Calculated properties

α-quartz SiO2 (space group P3221), (0001) surface, 9.2 Å film by PBEsol+D3(BJ) → electron affinity χ 4.78 eV; vs experimental value: SiO2 (amorphous): electron affinity 0.9 eV (298 K)
scandium zinc indium oxide ScZnInO4 (space group R3m), (11-20) face, t_film = 8.6 Å by DFT (LDA) → electron affinity χ 4.15 eV
PbFCl-type BaHCl (100) surface, t_film = 4.4 Å by DFT-PBE → electron affinity χ 1.68 eV
Al2SeS (space group P3m1), sheet, 4 layers by DFT (LDA) → electron affinity χ 4.40 eV
wurtzite AlP (11-20) surface (space group P6_3mc), t_film = 7.8 Å by PBEsol+D3(BJ) → electron affinity χ 4.02 eV
alpha-LiAlO2 (11-20) surface (space group R-3m), t_film = 8.4 Å by PBE0@PBE → electron affinity χ 1.61 eV
K2ClI (11-20) surface (space group R-3m), t_film = 11.4 Å by WC → electron affinity χ 1.07 eV
gold bromide AuBr (space group P4_2/ncm), two-dimensional structure, number of layers: 3 by MS2 → electron affinity χ 3.48 eV
Sb4S3Te3 (010) surface (space group C2/m), t_film = 8.2 Å by DFT-PBE → electron affinity χ 3.88 eV
SnGeSi (001) surface (space group C2/m), H-terminated 5.3 Å slab by PBE+D3(BJ) → electron affinity χ 3.63 eV
Cd3Zn2S3Se2 (11-20) surface (space group R3m), t_film = 4.1 Å by SCAN → electron affinity χ 3.58 eV
In2GaAlSb4 (space group Cm), (010) surface, 9.1 Å film by DFT-PBE → electron affinity χ 3.86 eV
monoclinic NaOH (space group P21/m), (010) surface, 5.1 Å film by HSE06@PBE → electron affinity χ 1.55 eV
β-TaNO (space group P21/c), (001) surface, 5.2 Å film by DFT-PBE → electron affinity χ 4.59 eV
GeSb2Te4, neutral missing Te atom (v_Te) (next to 3 Ge and 3 Sb) in a sheet, 28-atom simulation cell by DFT-r2SCAN (remark: doubtful) → electron affinity χ 5.01 eV
Ga2NP (11-20) surface (space group R3m), t_film = 5.3 Å by DFT-PBEsol → electron affinity χ 4.53 eV